DFT results

## rhombohedral InBiTe<sub>2</sub> (R3m, no. 160), Hg replacing In (Hg<sub>In</sub>), substituted fraction x = 1/7
HSE06 results
calculated maximum bandgap in the neighbourhood of the Fermi energy: 0.255 eV
calculated HOMO-LUMO energy gap ΔE<sub>HL</sub>: 0.000 eV

## MoTlOCl<sub>4</sub>, P replacing O (P<sub>O</sub>) in a sheet, substituted fraction x = 1/4
LDA results
IP: 6.11 eV

## BaCaO₂ (Pnma)
MACE-MPA-0 (machine-learned potential) results
heat of formation: -2.79 eV/atom

## cubic Ba<sub>2</sub>PoMnO<sub>6</sub> (Fm-3m, no. 225), neutral Po vacancy (V<sub>Po</sub>), relative to the pure elements, supercell of 40 atoms
GGA-PBEsol results
remark: not the ground state
defect formation enthalpy ΔH<sub>f</sub>: 4.52 eV

## rhombohedral ZrTa<sub>2</sub>Ir<sub>2</sub>Ga<sub>2</sub> (R-3m, no. 166), (10-11) slab, 3.7 Å thick film
PET-OMat-S (machine-learned potential) results
surface energy: 1.91 J m⁻²

## Mg2LaCo9 (C2/m), neutral Co vacancy (12-fold site), 36-atom cell
GGA-PBEsol results
mean outward relaxation of the nearest neighbours around the defect: 0.019 Å
maximum change in position of a host atom: 0.361 Å

## trigonal MgCuS<sub>2</sub> (P3m1, no. 156), (11-20) slab, 5.7 Å thick film
MGGAC results
work function: 5.80 eV

## monoclinic Hf<sub>2</sub>Ta<sub>3</sub>Nb<sub>3</sub>C<sub>8</sub> (C2/m, no. 12), Ti replacing Hf (Ti<sub>Hf</sub>), substituted fraction x = 1/4
r²SCAN results
substitution energy: 0.09 eV